First-principles data

formula; case; theory; shortest distance from the molecule's H to the sheet's H [Å]; Cl-H bond length in the molecule [Å]; average in-plane displacement of the opening's nearest atoms away from the guest [angstrom]; maximum atomic displacement in the sheet [angstrom]; sheet deformation energy [eV]; net spin magnetic moment μs [μ_B]
one HCl molecule on free-standing monolayer h-BN with a ten-atom hole (two fused rings) whose 8 rim atoms each carry one H; through-sheet diffusion saddle point, relaxed defect differs above and below, one side chosen as upper; r2SCAN+rVV10; 1.95; 1.286; 0.09; 1.30; 0.25; 0.00